Calculated properties

MS2 predicts that Al5N4P in I-4m2, tetragonal has a density of states within about 0.2 eV of the Fermi level of 0.051 states/eV per atom. r2SCAN gives PtCoFe2La2B4 in C222, orthorhombic (+1.5% uniaxial deformation along [001], cell otherwise fixed) a density of states within about 0.2 eV of the Fermi level of 0.445 states/eV per atom, an energy relative to the unstrained cell of 3.117 meV/atom and a uniaxial stress, positive in tension of 4.729 GPa. LDA gives Sc2YTe3 in P-3m1, trigonal a density of states within about 0.2 eV of the Fermi level of 0.735 states/eV per atom. LDA gives ordered Ge0.5Si3.5C in Imm2, orthorhombic a density of states within about 0.2 eV of the Fermi level of 0.093 states/eV per atom. r2SCAN gives V3B4 in Immm, orthorhombic (uniaxial [001] strain of -1.5%) a density of states within about 0.2 eV of the Fermi level of 0.383 states/eV per atom, an energy relative to the unstrained cell of 3.913 meV/atom and a uniaxial stress, positive in tension of -9.883 GPa. OFR2 predicts that GaAg2Ca3 in P4/mmm, tetragonal ((100) in-plane biaxial strain of -1%) has a density of states within about 0.2 eV of the Fermi level of 0.602 states/eV per atom. r2SCAN predicts that PbGaRh2Y in P4/nmm, tetragonal has a density of states within about 0.2 eV of the Fermi level of 0.629 states/eV per atom. LDA predicts that B27-TiB has a density of states within about 0.2 eV of the Fermi level of 0.519 states/eV per atom. HSE12 predicts that Sn2AgNi in P2_1/m, monoclinic has a density of states within about 0.2 eV of the Fermi level of 0.276 states/eV per atom. optB86b-vdW predicts that PtPd6 in C2/m, monoclinic (in the unit cell of Rh6Pt) has a density of states within about 0.2 eV of the Fermi level of 1.936 states/eV per atom. PBEsol predicts that Hf2Ru2C3 in C2/m, monoclinic (uniaxial [001] strain of +2.25%) has a density of states within about 0.2 eV of the Fermi level of 0.528 states/eV per atom, an energy relative to the unstrained cell of 5.307 meV/atom and a uniaxial stress, positive in tension of 6.283 GPa. r2SCAN gives Hf4C2AsSe in P-6m2, hexagonal ((0001) in-plane biaxial strain of -0.75%) a density of states within about 0.2 eV of the Fermi level of 0.302 states/eV per atom, an energy relative to the unstrained cell of 1.937 meV/atom and a mean in-plane stress, positive in tension of -2.596 GPa. rSCAN predicts that PdPtIrSi3 in P4mm, tetragonal (at p = 20 GPa) has a density of states within about 0.2 eV of the Fermi level of 0.494 states/eV per atom. TM predicts that PdTa4 in Fmmm, orthorhombic has a density of states within about 0.2 eV of the Fermi level of 1.044 states/eV per atom. MS-PBEl gives AlCuMg2 in P6_3/mmc, hexagonal a density of states within about 0.2 eV of the Fermi level of 0.311 states/eV per atom. PBEsol gives half-Heusler PbAuDy a density of states within about 0.2 eV of the Fermi level of 2.880 states/eV per atom, a mean Fermi velocity of 0.550 10⁵ m/s, a spin polarisation near the Fermi level of -91.87 % and a largest spin moment on one atom of 4.705 μB. rev-vdW-DF2 predicts that ZrNiSn in Cmcm has a density of states within about 0.2 eV of the Fermi level of 0.791 states/eV per atom. MS-B86bl gives Al3Co4Si in R3, rhombohedral (+5.4% shear deformation between [1-100] and [0001]) a density of states within about 0.2 eV of the Fermi level of 0.732 states/eV per atom. HSE12s predicts that Al6CuPtIr in P4mm, tetragonal has a density of states within about 0.2 eV of the Fermi level of 0.330 states/eV per atom. LDA gives HfNi2As2 in I4/mmm a density of states within about 0.2 eV of the Fermi level of 0.553 states/eV per atom. optPBE-vdW predicts that NaNdO2 in R-3m (at 3 GPa) (remark: doubtful: the run may have ended in a false, metastable or unconverged electronic or spin state) has a density of states within about 0.2 eV of the Fermi level of 0.916 states/eV per atom, a mean Fermi velocity of 1.019 10⁵ m/s and a spin polarisation near the Fermi level of 100 %. r2SCAN gives V3PbC in Cmcm a density of states within about 0.2 eV of the Fermi level of 0.608 states/eV per atom. TPSS gives FeNaP in P4/nmm, tetragonal (at p = 1.5 GPa) a density of states within about 0.2 eV of the Fermi level of 0.395 states/eV per atom. PBEsol gives Pd2FeSe2 in Ibam, orthorhombic a density of states within about 0.2 eV of the Fermi level of 0.512 states/eV per atom, a spin polarisation near the Fermi level of -8.68 % and a largest spin moment on one atom of 0.214 μB. PBEsol gives Pt3Ni4 in Imm2, orthorhombic (in the unit cell of Rh4Pt3) a density of states within about 0.2 eV of the Fermi level of 1.704 states/eV per atom, a spin polarisation near the Fermi level of -70.42 % and a largest spin moment on one atom of 0.795 μB. HSE06 gives Ta5Ru in Cmmm (+1.5% shear strain between [010] and [100]) a density of states within about 0.2 eV of the Fermi level of 0.615 states/eV per atom, an energy relative to the unstrained cell of 0.637 meV/atom and a shear stress of 0.875 GPa. PBEsol gives ordered Ta0.625Nb0.375 in P4/mmm, tetragonal a density of states within about 0.2 eV of the Fermi level of 1.433 states/eV per atom. r2SCAN+rVV10 predicts that ordered Hf0.5Ti0.5MoSi2 in Pmm2, orthorhombic (at p = 6 GPa) has a density of states within about 0.2 eV of the Fermi level of 0.401 states/eV per atom. SCAN gives BiAlS in Cmc2_1, orthorhombic a density of states within about 0.2 eV of the Fermi level of 0.130 states/eV per atom. OFR2 predicts that Pt2TiSe3Te3 in P3m1, trigonal has a density of states within about 0.2 eV of the Fermi level of 0.294 states/eV per atom. r2SCAN gives Ir5CuAl4 in P4/mmm (-0.5% biaxial strain in the (001) plane) a density of states within about 0.2 eV of the Fermi level of 0.241 states/eV per atom, an energy relative to the unstrained cell of 0.935 meV/atom and a mean in-plane stress, positive in tension of -2.227 GPa. HSE06 predicts that BiIn in P-6m2, hexagonal (uniaxial [0001] strain of -2%) (remark: doubtful: the k-mesh, or the interpolation on it, may be too coarse) has a density of states within about 0.2 eV of the Fermi level of 0.457 states/eV per atom.